First-principles data

formula & space group & functional & remark & calculated energy gap [eV] \\
\hline
LiInPo2 & P-4m2 & r2SCAN & without spin-orbit coupling & 0.5 \\